Computed values

bare Si(100), with buckled dimers (p(2×2)) versus amorphous HfO2 with 6.7 OH per nm², initial uptake of SiH4 with no inhibitor, precursor at 10 Pa by transition-state theory on rev-vdW-DF2//r2SCAN+rVV10 (no better than guessing on published processes) (remark: this method missed its lab check on sticking probabilities; first steps on ideal surfaces, not a film's selectivity; one patch of a glass that a learned potential made; the limits are for a further step that takes 1 s or no time; this approach missed its lab check on selectivity) → lower limit of log10 of the uptake rate on bare Si over that on HfO2 (600 °C) 1.9, upper limit of log10 of the uptake rate on bare Si over that on HfO2 (600 °C) 3.4